First-principles data

## hexagonal YInO<sub>3</sub> (P6<sub>3</sub>cm, #185), Si<sub>O</sub> (site 3 of 4), 1 in every 18 substituted
WC results
remark: doubtful: it includes the strain energy of another functional's geometry
ΔE<sub>sub</sub>: 8.13 eV

## Sc<sub>3</sub>Ir<sub>2</sub>Co (P-3m1, #164)
DFT-r2SCAN results
enthalpy of formation: -0.91 eV atom⁻¹

## TiS<sub>3</sub> (Cmcm, #63), atomically thin sheet, 2 ML
rVV10 results
remark: doubtful: the gap is so narrow that the bands may be inverted
average electron effective mass: 0.66 m_e

## Rh2PdZn3 (P4/mmm)
WC results
DOS within ~0.4 eV of E<sub>F</sub>: 0.545 states/eV per atom

## Y<sub>2</sub>Sc<sub>5</sub>InN<sub>8</sub> (R3m, #160), neutral V<sub>Y</sub> (site 2 of 2), calculated in a cell of 48 atoms
DD-r2SCANH results
remark: doubtful: the moment doesn't fit the electron count, so bands are partly filled on this k-mesh
theoretical maximum bandgap in the neighbourhood of the Fermi energy: 1.210 eV
theoretical energy separation between the highest filled and lowest empty states: 0.000 eV
net spin magnetisation per cell: 2 μB
largest local spin magnetic moment μ<sub>spin</sub>: 0.432 μB

## BaPd2S4 (P21/m)
DD-RSH-CAM results
theoretical maximum bandgap in the neighbourhood of the Fermi energy: 1.940 eV
theoretical energy separation between the highest filled and lowest empty states: 1.940 eV

## Ru<sub>3</sub>Rh (P-6m2, #187), Ag<sub>Ru</sub> (site 3 of 5), 2.78% Ag doping
DFT-r2SCAN results
a: 2.707 Å
length of lattice vector c: 25.73 Å
average distance from the dopant site to its 12 nearest neighbors: 2.714 Å
volumetric strain based on volume per atom: 0.465 %

## V12NiSi3 (Pmmm), neutral Si-on-V antisite (site 1 of 5), 32-atom cell
PBEsol+DMFT results
max. long-lived d moment (PM state): 0.274 μB
max. instantaneous d moment: 1.898 μB

## CuSbSe (P2<sub>1</sub>3, #198)
PET-OMat-S (machine-learned potential) results
Voigt–Reuss–Hill shear modulus: 22.53 GPa
VRH-averaged elastic modulus E: 60.66 GPa
elastic modulus C<sub>11</sub>: 93.44 GPa
elastic modulus C<sub>12</sub>: 51.82 GPa
elastic modulus C<sub>44</sub>: 23.76 GPa
ν (Hill average): 0.346

## Ni<sub>6</sub>In<sub>2</sub>C (P4/mmm, #123), N<sub>C</sub>, 1 in every 4 substituted
r2SCAN+rVV10 results
remark: doubtful: it includes the strain energy of another functional's geometry
ΔE<sub>sub</sub>: -0.23 eV

## Ag<sub>2</sub>In (P-6m2, #187), Sn<sub>In</sub> (site 1 of 3), 1 in every 16 substituted
PET-OMat-S (machine-learned potential) results
ΔE<sub>sub</sub>: 0.17 eV

## Fe<sub>6</sub>ZrGe<sub>4</sub> (0001) surface (R-3m, #166), 6.6 Å thick film
r2SCAN+rVV10 results
remark: not the ground state
γ<sub>surf</sub>: 1.78 J m-2